Calculated properties

DFT-HSE06 gives a chromium-on-lanthanum substitution in hexagonal lanthanum oxide (P-3m1, #164) (charge -1, spin 2, about C1 symmetry, nucleus: La with 7 O at 2.34 to 2.96 Å, 3.98 Å from the atom with the most spin) (remark: hardly checked against measurements for such a metal; the isotropic part lacks core polarization) an isotropic ¹³⁹La hyperfine coupling a of 2.45 MHz and an axial ¹³⁹La hyperfine coupling b (A∥ = a + 2b) of 0.20 MHz.